First-principles data

At the r2SCAN meta-GGA level, Cs3RbSe2 (Fmmm, No. 69) shows an electron effective mass of 0.34 m0. At the LDA (VWN) level, Rh2Ga2Sn (P-3m1, No. 164) shows a density of states within about 0.2 eV of the Fermi energy of 0.559 states/eV per atom.